{"formula": "Ta2O5", "sg": "Cmcm", "xc": "r²SCAN", "strongest IR peak position [cm⁻¹]": 533, "intensity of the strongest infrared line [km/mol]": 2757, "total IR intensity [km/mol]": 9238, "maximum polar-mode LO frequency ωLO [cm⁻¹]": 931}
{"formula": "I2O5", "sg": "P21/c", "xc": "r²SCAN", "strongest IR peak position [cm⁻¹]": 497, "intensity of the strongest infrared line [km/mol]": 2152, "total IR intensity [km/mol]": 7834, "maximum polar-mode LO frequency ωLO [cm⁻¹]": 852}
{"formula": "GeSi2O6", "sg": "C2/c", "xc": "r²SCAN", "strongest IR peak position [cm⁻¹]": 975, "intensity of the strongest infrared line [km/mol]": 1763, "total IR intensity [km/mol]": 6575, "maximum polar-mode LO frequency ωLO [cm⁻¹]": 1216}
{"formula": "KLiBeF4", "sg": "P63", "xc": "r²SCAN", "strongest IR peak position [cm⁻¹]": 818, "intensity of the strongest infrared line [km/mol]": 861, "total IR intensity [km/mol]": 2083, "maximum polar-mode LO frequency ωLO [cm⁻¹]": 905}